amorphous GeSe, reaction Ge-Ge + NH3 → Ge-NH2 + H-Ge of one molecule with one Ge-Ge bond, at one 2.6 Å bond picked as typical, with the attacked Ge bonded to 3 Se and 1 Ge, and the leaving Ge to 2 Se and 1 Ge at angles of 94° and 103° to the bond
functional: r²SCAN+rVV10
remark: not checked against measurements; a learned potential made the glass; other bonds change too
insertion energy of the intact molecule from the gas phase to a site beside the bond in the empty glass: 0.35 eV

H-containing amorphous SiBCN (8 at.% H, simulated as Si₂₈B₂₄N₅₄C₈H₁₀), reaction Si-N + CH3OH → Si-OCH3 + H-N of one molecule with one Si-N bond, at one 1.78 Å bond picked as typical, with the attacked Si bonded to 4 N, and the leaving N to 3 Si at angles of 111° and 122° to the bond
functional: PBE0-D3(BJ) on r²SCAN+rVV10 geometries
remark: not checked against measurements; the glass is a bond-switching model; this glass's gap and easiest reactions may be those of defects
insertion energy of the intact molecule from the gas phase to a site beside the bond in the empty glass: 1.20 eV